Computed values

r2SCAN run on orthorhombic Hg₂Pd₅Mg (#65) finished: elastic shear modulus = 40 GPa, Young's modulus = 110 GPa
PBEsol run on PtGe64 (R-3m) finished: elastic shear modulus = 45 GPa, Young's modulus = 110 GPa
r2SCAN+rVV10 run on orthorhombic calcium hafnium sulfide (#62) finished: elastic shear modulus = 46 GPa, Young's modulus = 115 GPa
r2SCAN+rVV10 run on monoclinic C₆H₁₂O (#7) finished: elastic shear modulus = 7 GPa, Young's modulus = 17 GPa
r2SCAN run on monoclinic ordered Sr₁.₇₅Ca₀.₂₅MnGe₂OS₆ (#8) finished: elastic shear modulus = 20 GPa, Young's modulus = 53 GPa
r2SCAN run on hexagonal Ru₃Hf₃GeAs₂ (#189) finished: elastic shear modulus = 93 GPa, Young's modulus = 243 GPa
r2SCAN+U run on tetragonal SnMnZnO₄ (#91) finished: elastic shear modulus = 52 GPa, Young's modulus = 141 GPa
r2SCAN run on Ti5Rh6Cu (Immm) finished: elastic shear modulus = 65 GPa, Young's modulus = 176 GPa